{"compound": "monoclinic ordered Sn0.5Ge0.5O", "space_group": "Pc, no. 7", "method": "r²SCAN+rVV10", "mixing energy relative to GeO and SnO in the Pca21 structure [meV/atom]": -12.14}
{"compound": "triclinic ordered Sn0.25Ge0.75O", "space_group": "P1, no. 1", "method": "revTPSS", "remark": "doubtful: it includes the strain energy of another functional's geometry", "mixing energy relative to GeO and SnO in the Pca21 structure [meV/atom]": -5.861}